Calculated properties

compound; case; functional; remark; standard reduction potential E° versus the standard hydrogen electrode [V]
the aqueous half-reaction [Cu(C6H4NO2)(H2O)4]⁺ + e⁻ ⇌ [Cu(C6H4NO2)(H2O)] + 3 H2O; ligand, in any protonation state: picolinate; PBE0-D3(BJ)/SMD//B3LYP-D4 with no outer waters and a literature proton hydration energy; "the same calculation in ωB97M-V/SMD missed its lab check; the method's mean absolute error on like measurements is 0.38 V; a structure keeps a stray imaginary mode"; 0.23
aqueous half-reaction [WO2(OH)(H2O)3]⁺ + e⁻ ⇌ [WO(OH)3(H2O)2]; -; r2SCAN-D4/SMD//B3LYP-D4 with 12 explicit outer waters; the method's mean absolute error on like measurements is 0.30 V; -0.78
the aqueous half-reaction [VO2Cl2(OH)]²⁻ + H⁺ + e⁻ ⇌ [VOCl2(OH)2]²⁻; -; r2SCAN-D4/SMD//B3LYP-D4 with no outer waters; "the same calculation in ωB97M-V/SMD missed its lab check; the method's mean absolute error on like measurements is 0.26 V"; 0.32
the aqueous half-reaction [CrCl(H2O)5]²⁺ + e⁻ ⇌ [CrCl(H2O)4]⁺ + H2O; -; ωB97M-V/SMD//B3LYP-D4 with no outer waters and a literature proton hydration energy; "this method missed its lab check; the method's mean absolute error on like measurements is 0.49 V"; 0.39
aqueous half-reaction [Cu(C3H4N2)2(H2O)3]²⁺ + e⁻ ⇌ [Cu(C3H4N2)2]⁺ + 3 H2O; ligand, in any protonation state: imidazole; PBE0-D3(BJ)/SMD//B3LYP-D4 with 12 explicit outer waters; the method's mean absolute error on like measurements is 0.19 V; 0.43
aqueous half-reaction [MoO2F2(OH)(H2O)]⁻ + H⁺ + e⁻ ⇌ [MoOF2(OH)2]⁻ + H2O; -; PBE0-D3(BJ)/SMD//B3LYP-D4 with 12 explicit outer waters; the method's mean absolute error on like measurements is 0.19 V; 0.38
the aqueous half-reaction [Ge(OH)3(H2O)2]⁺ + 2 e⁻ ⇌ [Ge(OH)3]⁻ + 2 H2O; -; DLPNO-CCSD(T)/CBS//B3LYP-D4 plus ωB97M-V/SMD solvation with no outer waters and a literature proton hydration energy; "the same calculation in ωB97M-V/SMD missed its lab check; the method's mean absolute error on like measurements is 0.29 V"; -0.18
aqueous half-reaction [AsO(OH)3] + 2 e⁻ ⇌ [AsO2(OH)]²⁻ + H2O; -; DLPNO-CCSD(T)/CBS//B3LYP-D4 plus ωB97M-V/SMD solvation with no outer waters and a literature proton hydration energy; "the same calculation in ωB97M-V/SMD missed its lab check; the method's mean absolute error on like measurements is 0.29 V"; -0.46
aqueous half-reaction [MoOCl2(OH)(H2O)2] + e⁻ ⇌ [MoCl2(OH)3(H2O)]⁻; -; ωB97M-V/SMD//B3LYP-D4 with 12 explicit outer waters; the method's mean absolute error on like measurements is 0.19 V; -0.18
half-reaction [Ni(OH)2(H2O)4]⁺(aq) + e⁻ → [Ni(OH)2(H2O)4](aq); -; r2SCAN-D4/SMD//B3LYP-D4 with 12 explicit outer waters; the method's mean absolute error on like measurements is 0.30 V; 1.20
the aqueous half-reaction [V(H2O)6]³⁺ + e⁻ ⇌ [V(H2O)6]²⁺; -; PBE0-D3(BJ)/SMD//B3LYP-D4 with 12 explicit outer waters; the method's mean absolute error on like measurements is 0.19 V; -0.19
aqueous half-reaction [SnCl(H2O)5]³⁺ + 2 e⁻ ⇌ [SnCl(H2O)3]⁺ + 2 H2O; -; ωB97M-V/SMD//B3LYP-D4 with 12 explicit outer waters plus a DLPNO-CCSD(T) correction found without them; the method's mean absolute error on like measurements is 0.09 V; 0.25
aqueous half-reaction [Sb(OH)5(H2O)] + 2 H⁺ + 2 e⁻ ⇌ [Sb(OH)3] + 3 H2O; -; r2SCAN-D4/SMD//B3LYP-D4 with 12 explicit outer waters; the method's mean absolute error on like measurements is 0.30 V; 0.47
aqueous half-reaction [MoOF4(H2O)]⁻ + H⁺ + e⁻ ⇌ [MoF4(OH)(H2O)]⁻; -; r2SCAN-D4/SMD//B3LYP-D4 with 12 explicit outer waters; the method's mean absolute error on like measurements is 0.30 V; -0.53
the aqueous half-reaction [Cu(OH)(H2O)5]²⁺ + e⁻ ⇌ [Cu(OH)(H2O)5]⁺; -; r2SCAN-D4/SMD//B3LYP-D4 with no outer waters and a literature proton hydration energy; "the same calculation in ωB97M-V/SMD missed its lab check; the method's mean absolute error on like measurements is 0.26 V; a ligand is largely a radical, so the oxidation state is only formal"; 2.50
aqueous half-reaction [AsO2(OH)2]⁻ + 2 H⁺ + 2 e⁻ ⇌ [AsO(OH)2]⁻ + H2O; -; LC-ωPBE-D3(BJ)/SMD//B3LYP-D4 with no outer waters; "the same calculation in ωB97M-V/SMD missed its lab check; the method's mean absolute error on like measurements is 0.44 V"; 0.27
the aqueous half-reaction [Ru(C2H4NO2)(H2O)4]²⁺ + e⁻ ⇌ [Ru(C2H4NO2)(H2O)4]⁺; ligand, in any protonation state: glycinate; r2SCAN-D4/SMD//B3LYP-D4 with 12 explicit outer waters; the method's mean absolute error on like measurements is 0.30 V; -0.28
aqueous half-reaction [Fe(C2H5NO2)(OH)(H2O)4]²⁺ + e⁻ ⇌ [Fe(C2H4NO2)(H2O)4]⁺ + H2O; ligand, in any protonation state: glycinate; r2SCAN-D4/SMD//B3LYP-D4 with 12 explicit outer waters; the method's mean absolute error on like measurements is 0.30 V; 0.03
aqueous half-reaction [CeF6]²⁻ + e⁻ ⇌ [CeF6]³⁻; -; ωB97M-V/SMD//B3LYP-D4 with 12 explicit outer waters; the method's mean absolute error on like measurements is 0.19 V; 0.73
half-reaction [IrCl3(H2O)3]⁺(aq) + e⁻ → [IrCl3(H2O)3](aq); -; PBE0-D3(BJ)/SMD//B3LYP-D4 with 12 explicit outer waters; the method's mean absolute error on like measurements is 0.19 V; 1.53
aqueous half-reaction [VCl(H2O)5]²⁺ + e⁻ ⇌ [VCl(H2O)5]⁺; -; LC-ωPBE-D3(BJ)/SMD//B3LYP-D4 with no outer waters and a literature proton hydration energy; "the same calculation in ωB97M-V/SMD missed its lab check; the method's mean absolute error on like measurements is 0.44 V"; 0.40
the aqueous half-reaction [TeOF5]⁻ + 2 H⁺ + 2 e⁻ ⇌ [TeF5(H2O)]⁻; -; ωB97M-V/SMD//B3LYP-D4 with 12 explicit outer waters; the method's mean absolute error on like measurements is 0.19 V; 1.29
aqueous half-reaction [FeCl4]⁻ + e⁻ ⇌ [FeCl4]²⁻; -; r2SCAN-D4/SMD//B3LYP-D4 with 12 explicit outer waters; the method's mean absolute error on like measurements is 0.30 V; 0.14
the aqueous half-reaction [WO2Cl2(H2O)2] + H⁺ + e⁻ ⇌ [WOCl2(OH)(H2O)2]; -; ωB97M-V/SMD//B3LYP-D4 with 12 explicit outer waters; the method's mean absolute error on like measurements is 0.19 V; 0.33
aqueous half-reaction [Ir(OH)2(H2O)4]²⁺ + e⁻ ⇌ [Ir(OH)2(H2O)4]⁺; -; r2SCAN-D4/SMD//B3LYP-D4 with no outer waters and a literature proton hydration energy; "the same calculation in ωB97M-V/SMD missed its lab check; the method's mean absolute error on like measurements is 0.26 V"; 0.62
the aqueous half-reaction [SnF4(H2O)2] + 2 e⁻ ⇌ [SnF4]²⁻ + 2 H2O; -; ωB97M-V/SMD//B3LYP-D4 with no outer waters and a literature proton hydration energy; "this method missed its lab check; the method's mean absolute error on like measurements is 0.49 V"; -0.09
aqueous half-reaction [RuOF3(OH)(H2O)] + 2 e⁻ ⇌ [RuF3(OH)3]²⁻; -; ωB97M-V/SMD//B3LYP-D4 with no outer waters and a literature proton hydration energy; "this method missed its lab check; the method's mean absolute error on like measurements is 0.49 V"; 1.59
2-electron reduction of [AuCl(OH)(H2O)2]⁺ to [AuCl(OH)]⁻ and 2 H2O in aqueous solution; -; PBE0-D3(BJ)/SMD//B3LYP-D4 with no outer waters and a literature proton hydration energy; "the same calculation in ωB97M-V/SMD missed its lab check; the method's mean absolute error on like measurements is 0.38 V"; 1.36
aqueous half-reaction [Ce(NH3)(H2O)8]⁴⁺ + e⁻ ⇌ [Ce(NH3)(H2O)8]³⁺; -; r2SCAN-D4/SMD//B3LYP-D4 with no outer waters and a literature proton hydration energy; "the same calculation in ωB97M-V/SMD missed its lab check; the method's mean absolute error on like measurements is 0.26 V; Ce's f orbital was held fixed, which can move it by several kJ/mol"; 1.68
aqueous half-reaction [Fe(C2H7NO)(H2O)5]³⁺ + e⁻ ⇌ [Fe(C2H7NO)(H2O)4]²⁺ + H2O; ligand, in any protonation state: ethanolamine; ωB97M-V/SMD//B3LYP-D4 with 12 explicit outer waters; the method's mean absolute error on like measurements is 0.19 V; 1.03
aqueous half-reaction [SeO3(OH)]⁻ + 2 H⁺ + 2 e⁻ ⇌ [SeO2(OH)]⁻ + H2O; -; ωB97M-V/SMD//B3LYP-D4 with 12 explicit outer waters plus a DLPNO-CCSD(T) correction found without them; the method's mean absolute error on like measurements is 0.09 V; 0.98
the aqueous half-reaction [Cu(C7H5O2)(H2O)5]⁺ + e⁻ ⇌ [Cu(C7H5O2)(H2O)2] + 3 H2O; ligand, in any protonation state: benzoate; r2SCAN-D4/SMD//B3LYP-D4 with no outer waters and a literature proton hydration energy; "the same calculation in ωB97M-V/SMD missed its lab check; the method's mean absolute error on like measurements is 0.26 V"; 0.15